DFT results

| Crystal | System | Functional | F–Si distance (bond to the surface, before recoil) [angstrom] | net atomic charge from Bader analysis of the F atom about to be kicked [e] |
|---|---|---|---|---|
| H-passivated Si(100)-2×1 (one H on every dimer atom) after H-to-F exchange at an areal density of 6.8 nm⁻² | recoil ejection of F from the surface, kick along the outward normal to the F atom, which has 1 F-Si bond to the surface and is outermost, 1.18 nm² cell at 0 K | r2SCAN | 1.61 | -0.85 |